DFT results

formula  symmetry  functional  valence-band spin splitting [meV]  valence-band spin-splitting constant [eV Å]  conduction-band spin splitting Δ<sub>c</sub> [meV]  k-linear conduction-band spin-splitting coefficient [eV Å]
LiSn(NH<sub>2</sub>)<sub>3</sub>  #14  r2SCAN + spin-orbit coupling  0.00  0.00  0.00  0.00